1. Ca3Au2Sn4 (C2/m): DFT-r2SCAN hyperbolic bandwidth 0.00 eV, interband ε$_2$ averaged over 800–2500 nm 27
2. Ta$_3$Nb$_4$Pd (Pmmm): DFT-r2SCAN hyperbolic bandwidth 0.00 eV, interband ε$_2$ averaged over 800–2500 nm 65
3. Ca2Cu3AuSn4 (P-4m2): DFT-r2SCAN hyperbolic bandwidth 0.00 eV, interband ε$_2$ averaged over 800–2500 nm 28
4. V5Mo4Ni (P4/mmm): DFT-r2SCAN hyperbolic bandwidth 0.00 eV, interband ε$_2$ averaged over 800–2500 nm 65
5. B19 ZrPd: DFT-r2SCAN hyperbolic bandwidth 0.00 eV, interband ε$_2$ averaged over 800–2500 nm 37
6. AuInGa$_2$ (R3m): DFT-r2SCAN hyperbolic bandwidth 0.00 eV, interband ε$_2$ averaged over 800–2500 nm 53
7. Mg$_{14}$ZnSb (Amm2): DFT-r2SCAN hyperbolic bandwidth 0.00 eV, interband ε$_2$ averaged over 800–2500 nm 89
8. Sc$_6$CoIn$_2$ (P$\bar{6}$2m): DFT-r2SCAN hyperbolic bandwidth 0.00 eV, interband ε$_2$ averaged over 800–2500 nm 25
9. CaLa$_2$Ag$_2$Al$_7$ (R$\bar{3}$m): DFT-r2SCAN hyperbolic bandwidth 0.00 eV, interband ε$_2$ averaged over 800–2500 nm 36
10. La3CoAg2 (Cmmm): DFT-r2SCAN hyperbolic bandwidth 0.00 eV, interband ε$_2$ averaged over 800–2500 nm 47
11. TiNbPd2 (P4/mmm): DFT-r2SCAN hyperbolic bandwidth 0.00 eV, interband ε$_2$ averaged over 800–2500 nm 47
12. Y$_6$AsTe$_5$ (C2/m): r²SCAN+rVV10 hyperbolic bandwidth 0.00 eV, interband ε$_2$ averaged over 800–2500 nm 25
13. CaAu$_8$Al$_4$ (I4/mmm): DFT-r2SCAN hyperbolic bandwidth 0.00 eV, interband ε$_2$ averaged over 800–2500 nm 53
14. Au$_2$SbSe (R$\bar{3}$m): DFT-r2SCAN hyperbolic bandwidth 0.00 eV, interband ε$_2$ averaged over 800–2500 nm 48
15. Mg$_2$Al (Cmcm): DFT-r2SCAN hyperbolic bandwidth 0.00 eV, interband ε$_2$ averaged over 800–2500 nm 77
16. ScPd$_4$Al$_3$ (R$\bar{3}$m): DFT-r2SCAN hyperbolic bandwidth 0.00 eV, interband ε$_2$ averaged over 800–2500 nm 19
17. LaAg$_6$Al$_2$ (P4/mmm): DFT-r2SCAN hyperbolic bandwidth 0.00 eV, interband ε$_2$ averaged over 800–2500 nm 46
18. Mg$_5$In$_2$Sn$_2$ (C2/m): DFT-r2SCAN hyperbolic bandwidth 0.00 eV, interband ε$_2$ averaged over 800–2500 nm 52
19. Mg$_2$InAl (P4/mmm): DFT-r2SCAN hyperbolic bandwidth 0.00 eV, interband ε$_2$ averaged over 800–2500 nm 22
20. Zr2PdZn2 (C2/m): DFT-r2SCAN hyperbolic bandwidth 0.00 eV, interband ε$_2$ averaged over 800–2500 nm 48
21. BaAu$_6$Sb$_4$ (P$\bar{6}$): DFT-r2SCAN hyperbolic bandwidth 0.00 eV, interband ε$_2$ averaged over 800–2500 nm 44
22. Ni$_5$CuSb$_2$ (I4/mmm): DFT-r2SCAN hyperbolic bandwidth 0.00 eV, interband ε$_2$ averaged over 800–2500 nm 32
23. Ca$_2$Au$_3$In$_4$Si$_2$ (Cmmm): DFT-r2SCAN hyperbolic bandwidth 0.00 eV, interband ε$_2$ averaged over 800–2500 nm 29
24. Cu$_6$Zn$_8$Al (R$\bar{3}$): DFT-r2SCAN hyperbolic bandwidth 0.00 eV, interband ε$_2$ averaged over 800–2500 nm 18
25. CuAl (Cm): DFT-r2SCAN hyperbolic bandwidth 0.00 eV, interband ε$_2$ averaged over 800–2500 nm 55
26. Y$_2$Au$_2$GeSi (P3m1): DFT-r2SCAN hyperbolic bandwidth 0.00 eV, interband ε$_2$ averaged over 800–2500 nm 18
27. Sc$_2$Ir$_4$GaSi$_3$ (P$\bar{4}$m2): DFT-r2SCAN hyperbolic bandwidth 0.00 eV, interband ε$_2$ averaged over 800–2500 nm 32
28. Ag$_5$Zn$_6$Al (C2/m): DFT-r2SCAN hyperbolic bandwidth 0.00 eV, interband ε$_2$ averaged over 800–2500 nm 39
29. MgPt2Zn2Ga2 (R-3m): DFT-r2SCAN hyperbolic bandwidth 0.00 eV, interband ε$_2$ averaged over 800–2500 nm 36
30. Ti$_6$Sn$_2$Sb (P$\bar{6}$2m): DFT-r2SCAN hyperbolic bandwidth 0.00 eV, interband ε$_2$ averaged over 800–2500 nm 40
31. Pd$_2$GeSb (Pmc2$_1$): DFT-r2SCAN hyperbolic bandwidth 0.00 eV, interband ε$_2$ averaged over 800–2500 nm 34
32. Ni$_3$CuZn$_2$ (P4/mmm): DFT-r2SCAN hyperbolic bandwidth 0.00 eV, interband ε$_2$ averaged over 800–2500 nm 38